Calculated properties

Hf3Ti2SnB8 (P-6m2, no. 187), pair: Hf Ti; a learned potential, in random cells that it relaxed and DFT didn't; E_ord (MLIP energies, cells relaxed with the MLIP and not DFT) 4 meV/atom
SmPd5Ag4 (Cmmm, no. 65), pair: Ag Pd; a learned potential, in random cells that it relaxed and DFT didn't; E_ord (MLIP energies, cells relaxed with the MLIP and not DFT) 96 meV/atom
Na5Ca2LaN2 (P-3m1), pair: Ca La; a learned potential, in random cells that it relaxed and DFT didn't; E_ord (MLIP energies, cells relaxed with the MLIP and not DFT) 8 meV/atom
CsCl-type TaMo; a learned potential, in random cells that it relaxed and DFT didn't; E_ord (MLIP energies, cells relaxed with the MLIP and not DFT) 76 meV/atom
Co4Ni4Pd (I4/mmm, no. 139), pair: Co Ni; a learned potential, in random cells that it relaxed and DFT didn't; E_ord (MLIP energies, cells relaxed with the MLIP and not DFT) 9 meV/atom
GaAlSb2 (P-4m2), pair: Al Ga; a learned potential, in random cells that it relaxed and DFT didn't; E_ord (MLIP energies, cells relaxed with the MLIP and not DFT) 0.0 meV/atom
Mg2HfZr3N6 (C2/m, no. 12), pair: Mg Zr; a learned potential, in random cells that it relaxed and DFT didn't; E_ord (MLIP energies, cells relaxed with the MLIP and not DFT) -14 meV/atom
LiRu7Rh4 (P-6m2, no. 187), pair: Rh Ru; a learned potential, in random cells that it relaxed and DFT didn't; E_ord (MLIP energies, cells relaxed with the MLIP and not DFT) 49 meV/atom
Ba2AuAs (Fm-3m, no. 225), pair: As Au; a learned potential, in random cells that it relaxed and DFT didn't; E_ord (MLIP energies, cells relaxed with the MLIP and not DFT) 78 meV/atom
CoNiSi4 (R-3m, no. 166), pair: Co Ni; a learned potential, in random cells that it relaxed and DFT didn't; E_ord (MLIP energies, cells relaxed with the MLIP and not DFT) -1 meV/atom
BeCdAs4 (F222, no. 22), pair: Be Cd; a learned potential, in random cells that it relaxed and DFT didn't; E_ord (MLIP energies, cells relaxed with the MLIP and not DFT) 39 meV/atom
TiW6Re3 (P4/mmm, no. 123), pair: Re W; a learned potential, in random cells that it relaxed and DFT didn't; E_ord (MLIP energies, cells relaxed with the MLIP and not DFT) 72 meV/atom